Calculated properties

Mg at the Bi position in tellurobismuthite (bismuth telluride) was studied in r²SCAN+rVV10 with HSE06 band edges (remark: this method missed its lab check), where its highest stable defect charge state equals 0.00 e and its minimum stable charge q_min equals -1 e.
Within PBEsol at r²SCAN's lattice, S on O's site in monoclinic ZrO2 in P21/c (charge +2, at a 3-fold site of O, C1 symmetry, atom: the defect's S, with 1 O and 3 Zr as neighbours) is found to have a highest single-atom vibrational wavenumber with all other atoms frozen of 448 1/cm.
Within PBEsol on HSE06 geometries, Ba at the Hf position adjacent to F at the O position in monoclinic hafnia (charge 0, spin 1/2, on the O site with 3 Hf at a mean 2.08 Å, about C1 symmetry, nucleus: Hf with 7 O at 1.98 to 2.36 Å, 2.27 Å from the atom with the most spin) (remark: this charge is never the stable one; the isotropic part lacks core polarization) is found to have a ¹⁷⁷Hf Fermi contact hyperfine interaction of -15.6 MHz and an axial part (A∥ − A_iso)/2 of the ¹⁷⁷Hf hyperfine tensor of -0.43 MHz.
An O atom (bonded to 3 Ga; 3.71 Å from the defect) at an O vacancy holding one H (charge +1; as H on metal; the missing O was bonded to 3 Ga; nearest metals Ga at 1.8 Å, Ga at 2.1 Å, Ga at 2.9 Å, Ga at 3.1 Å and Ga at 3.7 Å) in gallium zinc oxide (amorphous, 5 Ga per 1 Zn) was studied in HSE06 on r²SCAN geometries (remark: such values missed their lab check; a learned potential made the glass; includes a lasting rearrangement of the glass), where its ¹⁷O C_Q equals 6.61 MHz.
B at the C position adjacent to a Si antisite on the C site in 4H-silicon carbide in P6_3mc (minimum-energy configuration at every charge state) was studied in HSE (remark: not checked against measurements), where its CTL (0/-1) referenced to the valence band edge, cell volume changed hydrostatically by -1.5% equals 1.515 eV, its CTL (0/-1) referenced to the valence band edge, cell volume changed hydrostatically by +1.5% equals 1.446 eV, its defect level E(0/-1) − Ev, (001) biaxial strain of -2% equals 1.617 eV, its defect level E(0/-1) − Ev, (001) biaxial strain of +2% equals 1.207 eV, its thermodynamic transition level (0/-1) relative to the valence band maximum, uniaxial stress along [100] giving -1% strain, energetically preferred orientation equals 1.543 eV and its thermodynamic transition level (0/-1) relative to the valence band maximum, uniaxial stress along [100] giving +1% strain, energetically preferred orientation equals 1.452 eV.
Within r²SCAN on HSE06 geometries, Mn at the Ga position adjacent to a N vacancy in gallium nitride (charge +2, spin 3/2, about Cs symmetry, nucleus: Ga with 4 N at 1.94 to 1.98 Å, 3.27 Å from the atom with the most spin) (remark: may be spin-contaminated; the isotropic part lacks core polarization; in a test radical the isotropic part was over 25% off the all-electron value) is found to have a ⁶⁹Ga isotropic hyperfine coupling of 27.2 MHz and a dipolar hyperfine coupling T(⁶⁹Ga) (A∥ = A_iso + 2T) of 1.50 MHz.
Within HSE, Cu at the Zn position adjacent to a Zn vacancy in zinc oxide (M_tot = 3 μ_B at q = 0, M_tot = 2 μ_B at q = -1) (remark: a lower electronic state was found; such values missed their lab check) is found to have a reorganization energy in charge state 0, from the optimized geometry of charge state -1 of 0.57 eV, a Huang–Rhys factor in charge state 0, starting from the geometry of charge state -1 of 18, a ħω_eff, charge state q = 0, along the 0/-1 configuration coordinate of 24 meV, a reorganization energy in charge state -1, from the optimized geometry of charge state 0 of 0.87 eV, a Huang–Rhys factor in charge state -1, starting from the geometry of charge state 0 of 25 and a ħω_eff, charge state q = -1, along the 0/-1 configuration coordinate of 31 meV.
atomic F adsorbed on Al-terminated D023-ZrAl3(110) was studied in detailed balance with unit sticking on optB88-vdW//rev-vdW-DF2 (remark: the same calculation in rev-vdW-DF2 missed its lab check on binding energies), where its log10 k_des (s⁻¹) at 200 °C equals -46.4, its log10 k_des (s⁻¹) at 300 °C equals -35.7 and its log10 k_des (s⁻¹) at 400 °C equals -28.2.
Within rev-vdW-DF2, N(CH3)3 transfer from adsorbed AlH2(N(CH3)3) to the Pt(111) surface (leaving adsorbed AlH2) (remark: this method puts whole depositions too far uphill; a pose with a barely broken bond is lower; a bond is so stretched that an adsorbate may be little more than its pieces) is found to have an energy change of the surface reaction, each species adsorbed on its own of -3.10 eV.
the gas-phase formation of TiH2F2 and AlH2F from TiHF3 and AlH3 via ligand exchange was studied in ωB97M-V on a saddle from the learned potential OrbMol-v2 (remark: not checked against measurements; DFT didn't confirm this saddle), where its Eel(TS) − Eel(separated reactants) for singlet step 2 of 2 equals -95.5 kJ/mol.
Within r²SCAN on HSE06 geometries, Sr at the Hf position in HZO in Pc (polar orthorhombic phase, Hf and Zr in alternate (001) planes, charge -1, spin 1/2, about C1 symmetry, nucleus: O with 1 O at 2.08 Å, 2 Zr at 2.19 to 2.35 Å and 2 Hf at 2.20 to 2.25 Å, 2.08 Å from the atom with the most spin) (remark: this charge is never the stable one; in a test radical the isotropic part was over 25% off the all-electron value) is found to have an isotropic hyperfine parameter a for ¹⁷O of -87.5 MHz and an anisotropic ¹⁷O hyperfine coupling constant b (A∥ = a + 2b) of -58.3 MHz.
Pd at the Ti position in rutile (titanium dioxide) (M_tot = 1 μ_B at q = +1, M_tot = 0 μ_B at q = 0) was studied in HISS (remark: the same atoms are lower as another defect; depends on the cell's size; such barriers missed their lab check, and real ones can be far lower), where its height of the crossing point above the initial-state minimum in the configuration coordinate diagram, electron capture at q = +1 equals 1.64 eV.
Within r²SCAN, a Si dangling bond (backed by three Si, a centre of the Pb family) with added H near the interface of HfO2/SiO2/Si(110) (d = 0.9 Å into Si, interface 1: upper Si(110)/SiO2) (remark: one site in one model; a lower structure may be missing; the same calculation in HSE06 missed its lab check) is found to have a hydrogen binding energy at εF = ε_VBM(Si), taking interstitial H at a depth of 6.5 Å in Si as the reference (positive when binding is favourable) of 1.64 eV, a H binding energy referenced to an interstitial site 6.5 Å inside the Si (Fermi level at the center of the Si bandgap, positive if favorable) of 2.10 eV and a binding energy relative to interstitial H at a depth of 6.5 Å in the Si (positive if bound) with the Fermi level at the Si conduction band minimum of 2.09 eV.
Within HSE06 on r²SCAN geometries, an In atom (bonded to 4 O; 3.36 Å from the defect) at an O vacancy holding one H (charge +1; as H on metal; the missing O was bonded to 2 In and 2 Zn; nearest metals Zn at 1.7 Å, Zn at 1.8 Å, In at 2.5 Å, In at 2.7 Å and Zn at 3.6 Å) in amorphous phase of In-Ga-Zn-O with 3:1:1 cation stoichiometry (remark: such values missed their lab check, which had only other elements; a learned potential made the glass) is found to have a ¹¹⁵In quadrupolar coupling constant C_Q of -144 MHz.
A Zn atom (bonded to 5 O; to 4 O without the defect; 2.25 Å from the defect) at an O vacancy (charge +2; the missing O was bonded to 2 In and 1 Zn; nearest metals Zn at 2.3 Å, In at 2.3 Å, In at 2.5 Å, Zn at 3.0 Å and Zn at 3.1 Å) in indium zinc oxide (amorphous, 5 In per 1 Zn) was studied in r²SCAN (remark: such values missed their lab check; a learned potential made the glass), where its C_Q(⁶⁷Zn) equals 27.5 MHz and its quadrupolar asymmetry parameter ηQ equals 0.37.
A Zn atom (with a share of the trapped electrons; neighbours O at 1.94, 2.01 and 2.16 Å; nearest metal Ga at 2.53 Å; 1.73 Å from the defect) at an O vacancy with one H 2.5 Å away (charge -1; as H on metal; the missing O was bonded to 1 Ga and 2 Zn; the metals nearest to the vacant site are Ga at 1.6 Å, Zn at 1.7 Å, Zn at 2.2 Å, Ga at 2.9 Å and Ga at 3.3 Å) in gallium zinc oxide (amorphous, 1 Ga per 1 Zn) was studied in r²SCAN (remark: not checked against measurements; a learned potential made the glass; metals trap two of the electrons; without the cell's charged background, about 0.2 eV higher per unit of positive charge; with the core hole its sign may differ), where its initial-state chemical shift of the Zn 1s binding energy from its mean in the defect-free film equals 0.60 eV and its defect-induced initial-state shift in the Zn 1s binding energy of the same atom equals 0.57 eV.